Calculated properties

Calculations on the reaction HfCp(NH)Cl* → HfCpNCl* + H* on Hf/N-terminated HfN(100) with optB88-vdW//rev-vdW-DF2 (remark: this method puts whole depositions too far uphill) yield a ΔE_rxn (species adsorbed separately) of 0.30 eV.

With rev-vdW-DF2, we obtain for the dissociation of adsorbed SiH2CH3 into adsorbed SiHCH3 and H on the Si/Ti-terminated Ti5Si3(0001) surface (remark: not checked against measurements; the program warned about an electronic state) a ΔE_rxn (species adsorbed separately) of -0.54 eV.

Calculations on the reaction Pt(CH2CHCH2)* + H* → Pt* + CH3CHCH2* on Pt(111) with RPBE//rev-vdW-DF2 (remark: this method puts whole depositions too far uphill) yield a ΔE_rxn (species adsorbed separately) of 0.49 eV.

Calculations on the etch step (*Si)(*SiH)2Si(OH) + OH(g) → Si-O-Si, with the radical bridging the two atoms whose bond has parted (OH• breaking the Si-Si chain bond) on Si(110), with one H on each top Si atom (1.25 nm² cell) with HSE06-D3(BJ)//r2SCAN+rVV10 with a CCSD(T) cluster correction (remark: not checked against measurements) yield an energy change from the separated reactants to the product of -1.90 eV.

With HSE06-D3(BJ)//r2SCAN+rVV10 with a ωB97M-V cluster correction, we obtain for the etch step (*Ge)SiCl3 + Cl(g) → *Ge• + SiCl4(g) (Cl• breaking the last Si-Ge back bond, from the Si side; once the site has reacted with 2 Cl2) on Si0.5Ge0.5(100)-(2×1) with its dimer atoms each bearing one Cl (at a site where one Si atom starts bonded to Cl at 2.07, Cl at 2.07, Cl at 2.09, Cl at 2.68, Ge at 2.55 Å, 1.22 nm² cell) (remark: not checked against measurements; includes the strain of a crowded layer; one random arrangement of the alloy; other bonds change too; without the halogen atom's spin-orbit coupling) a net reaction energy including product desorption, relative to the separated reactants of -4.29 eV and an energy of the adsorbed product state with respect to the separated reactants of -4.66 eV.

Calculations on the etch step (*N)2(*NH)SiF + HF(g) + NH3(g) → (*N)2SiF2 + *NH2 + NH3(g) (HF breaking the Si-N back bond (to *NH), with NH3 as the proton's relay) on amorphous Si3N4 with 4.3 NH2 and 4.3 NH per nm² (at the Si that starts bonded to F at 1.61, N at 1.70, N at 1.78 and N at 1.82 Å, whose 1.70 Å bond breaks, 1.16 nm² cell) with RPBE//r2SCAN+rVV10 (remark: not checked against measurements; its edge-sharing tetrahedra may be unusually reactive; one patch of a glass that a learned potential made; one site of one small amorphous model; other bonds change too; the surface is metastable, as it has a lower form) yield an energy of the separated products relative to the separated reactants of 1.71 eV, an energy change on forming the adsorbed products from the separated reactants of 1.81 eV and a desorption energy of the gas-phase product of -0.10 eV.

With r2SCAN+rVV10//rev-vdW-DF2, we obtain for the reaction H2O* + O* → 2 OH* on Si-terminated HfSi(210) (axes b < c < a) (remark: not checked against measurements) a ΔE_rxn (species adsorbed separately) of 0.29 eV.

Calculations on the reaction AlH2(Cp)* → AlH2* + (Cp)* on Al-terminated D023-ZrAl3(110) with r2SCAN+rVV10//rev-vdW-DF2 (remark: this method puts whole depositions too far uphill) yield a ΔE_rxn (species adsorbed separately) of 0.46 eV.

Calculations on the reaction HCOOH* → HCOO* + H* on Mo(110) precovered with 1.8 CH2CHCHCH2 per nm² (1.12 nm² cell) with optB88-vdW//rev-vdW-DF2 (remark: not checked against measurements; the layer has a lower arrangement that the search missed) yield a ΔE_rxn (species adsorbed separately) of -1.35 eV.

Calculations on the reaction O-SnMe3* + H2O → O-SnMe2(OH)* + CH4 (co-reactant's ligand exchange; following O-H* + SnMe4 → O-SnMe3* + CH4; the grafted Sn is bonded to one O of the surface) on hydroxylated rutile SnO2(110), with 4.7 terminal OH and 4.7 bridging OH per nm² (1.29 nm² cell) with r2SCAN+rVV10 (remark: not checked against measurements; other bonds change too; sensitive to the slab's thickness) yield an overall reaction energy, from separated reactants to separated products of -1.05 eV, a pre-desorption reaction energy, from separated reactants to adsorbed products of -1.26 eV and a product desorption energy of 0.21 eV.

Calculations on the reaction Sn-O-H* + SiH(NMe2)3 → Sn-O-SiH(NMe2)2* + HNMe2 (next cycle's ligand exchange; following O-H* + SnCl4 → O-SnCl3* + HCl and then O-SnCl3* + H2O → O-SnCl2(OH)* + HCl and then O-SnCl2(OH)* + H2O → O-SnCl(OH)2* + HCl and then O-SnCl(OH)2* + H2O → O-Sn(OH)3* + HCl; the grafted Sn is bonded to one O and one OH of the surface) on α-cristobalite SiO2(101) with 4.9 single silanols per nm² (1.63 nm² cell) with HSE06-D3(BJ)//r2SCAN+rVV10 with a ωB97M-V cluster correction (remark: not checked against measurements; the starting surface has a lower form) yield an energy of the separated products relative to the separated reactants of -1.35 eV, a pre-desorption reaction energy E_rxn (vs. separated reactants) of -2.07 eV and a gaseous product desorption energy of 0.73 eV.

Calculations on the reaction Al(CH3CH(CH2)CH3)2(Cp)* → Al(CH3CH(CH2)CH3)(Cp)* + CH3CH(CH2)CH3* on Al/Cu-terminated θ-CuAl2(101) with RPBE//rev-vdW-DF2 (remark: this method puts whole depositions too far uphill) yield a ΔE_rxn (species adsorbed separately) of -0.28 eV.

Calculations on the reaction Se-Se + H2 → Se-H + H-Se of one molecule with one Se-Se bond in amorphous As2Se3 (mean over 3 typical bonds) with r2SCAN+rVV10 (remark: this method missed its lab check on reaction energies; a learned potential made the glass; many such bonds gave no path) yield a ΔEr with respect to the isolated gas molecule and the empty glass host (exothermic if < 0) of 0.13 eV.

With rev-vdW-DF2, we obtain for the surface step HCOOH* → HCO* + OH* on Rh (111) precovered by 1.3 (Cp) per nm² (1.57 nm² surface supercell) (remark: not checked against measurements) a ΔE_rxn (species adsorbed separately) of -0.18 eV.

Calculations on the reaction C2H5* + H* → C2H6(g) (recombinative desorption) at the two atoms of one dimer (Ga-C2H5 and As-H) on otherwise clean GaAs(001) surface in its c(4×4)α reconstruction (central dimer of the block, 1.28 nm² surface cell) with rev-vdW-DF2//r2SCAN+rVV10 (remark: not checked against measurements; the surface rearranged as it relaxed) yield a reaction energy to the separated products of -0.33 eV, a reaction energy to the adsorbed products, before desorption of -0.56 eV and a product desorption energy of 0.23 eV.

With RPBE//rev-vdW-DF2, we obtain for the reaction cyclo[CH(SiI3)CHCHCHCH]* → (Cp)* + SiI3* on Si/Ti-terminated C54-TiSi2(131) (axes a < b < c) (remark: not checked against measurements) a ΔE_rxn (species adsorbed separately) of -2.30 eV.